Within ωB97X-D3(BJ), the gas-phase silylation Si(CH3)3(N(CH3)2) + Si2H6 → CH3N(CH3)Si(CH3)2SiH3 + SiH3CH3 is found to have a ΔS of reaction at 1 bar and 298 K of 4.7 J/(mol K) and a ΔZPE of reaction of 0.8 kJ mol⁻¹.
the gas-phase proton-transfer reaction ZrF$_{4}$ + HCl → ZrClF$_{3}$ + HF was studied in ωB97X-D3(BJ), where its ΔS of reaction at 1 bar and 298 K equals 9.6 J/(mol K) and its ΔZPE of reaction equals 4.6 kJ mol⁻¹.
Within ωB97X-D3(BJ), the ligand redistribution AlF$_{3}$(g) + SiH$_{2}$Cl$_{2}$(g) → AlHF$_{2}$(g) + SiHCl$_{2}$F(g) is found to have a ΔS of reaction at 1 bar and 298 K of 11.6 J/(mol K) and a ΔZPE of reaction of -3.1 kJ mol⁻¹.
the bimolecular gas-phase exchange SiH2Cl2 + AlCl3 → SiHCl3 + AlHCl2 was studied in ωB97X-D3(BJ), where its ΔS of reaction at 1 bar and 298 K equals 2.6 J/(mol K) and its ΔZPE of reaction equals -3.3 kJ mol⁻¹.
the gas-phase protolysis Cu(acac)2 + HI → Cu(acac)I + Hacac (Hacac: acetylacetone (enol), acac: acetylacetonate) was studied in ωB97X-D3(BJ), where its ΔS of reaction at 1 bar and 298 K equals 46.8 J/(mol K) and its ΔZPE of reaction equals 13.7 kJ mol⁻¹.
Within ωB97X-D3(BJ), the insertion reaction SiBr$_{4}$ + SiH$_{2}$ → SiH$_{2}$BrSiBr$_{3}$ in the gas phase is found to have a ΔS of reaction at 1 bar and 298 K of -138.0 J/(mol K) and a ΔZPE of reaction of 16.4 kJ mol⁻¹.
the gas-phase ligand exchange TaCl5 + Al(C2H5)3 → Ta(C2H5)Cl4 + Al(C2H5)2Cl was studied in ωB97X-D3(BJ), where its ΔS of reaction at 1 bar and 298 K equals 11.3 J/(mol K) and its ΔZPE of reaction equals 3.6 kJ mol⁻¹.
the gas-phase reaction Hf(CH3O)(MeCp)2(CH3) + SiH3OH → Hf(OSiH3)(CH3O)(MeCp)2 + CH4 (second reactant: a molecular model of a lone silanol, in its smallest model; surface modeled: silica) was studied in ωB97X-D3(BJ), where its ΔS of reaction at 1 bar and 298 K equals -31.0 J/(mol K) and its ΔZPE of reaction equals 1.0 kJ mol⁻¹.
the gas-phase protolysis Si(CH3)3(N(CH3)2) + CH3OH → Si(CH3)3(OCH3) + HN(CH3)2 was studied in ωB97X-D3(BJ), where its ΔS of reaction at 1 bar and 298 K equals 6.4 J/(mol K) and its ΔZPE of reaction equals 2.8 kJ mol⁻¹.
Within ωB97X-D3(BJ), the gas-phase reaction WCl5 + Si(OH)(OSiH3)3 → W(OSi(OSiH3)3)Cl4 + HCl (second reactant: a molecular model of a lone silanol; surface modeled: silica) is found to have a ΔS of reaction at 1 bar and 298 K of -57.4 J/(mol K) and a ΔZPE of reaction of -7.1 kJ mol⁻¹.
the gas-phase reaction HN(CH3)2 + cyclo[CH2SiH2CH2SiH2] → CH3N(CH3)SiH2CH2SiH2CH3 (second reactant: a molecular model of a carbosilane ring of two Si; surface modeled: a low-k organosilicate) was studied in ωB97X-D3(BJ), where its ΔS of reaction at 1 bar and 298 K equals -142.4 J/(mol K) and its ΔZPE of reaction equals 4.2 kJ mol⁻¹.
the homogeneous gas reaction MoO$_{2}$Cl$_{2}$ + NH$_{3}$ → MoO(NH$_{2}$)(OH)Cl$_{2}$ (addition route) was studied in ωB97X-D3(BJ), where its ΔS of reaction at 1 bar and 298 K equals -142.2 J/(mol K) and its ΔZPE of reaction equals 6.5 kJ mol⁻¹.
Within ωB97X-D3(BJ), the insertion reaction VCl$_{4}$ + SiH$_{2}$ → V(SiH$_{2}$Cl)Cl$_{3}$ in the gas phase is found to have a ΔS of reaction at 1 bar and 298 K of -139.4 J/(mol K) and a ΔZPE of reaction of 15.2 kJ mol⁻¹.
the gas-phase ligand exchange CoCp(CO)2 + AlH3 → CoH(CO)2 + AlH2Cp was studied in ωB97X-D3(BJ), where its ΔS of reaction at 1 bar and 298 K equals 64.9 J/(mol K) and its ΔZPE of reaction equals -6.7 kJ mol⁻¹.
Within ωB97X-D3(BJ) (ωB97X-V for some structures), the gas-phase oxidative addition MoCp(CO)(NO) + SiH2Cl2 → Mo(SiH2Cl)CpCl(CO)(NO) is found to have a ΔS of reaction at 1 bar and 298 K of -183.9 J/(mol K) and a ΔZPE of reaction of 6.7 kJ mol⁻¹.
Within ωB97X-D3(BJ), the gas-phase reaction Ru(chd)(CO)2 + C6H5OH → RuH(OC6H5)(chd)(CO)2 (second reactant: a molecular model of a phenolic hydroxyl; surface modeled: an oxidised carbon mask, or a resist; chd: 1,3-cyclohexadiene) is found to have a ΔS of reaction at 1 bar and 298 K of -173.5 J/(mol K) and a ΔZPE of reaction of -5.2 kJ mol⁻¹.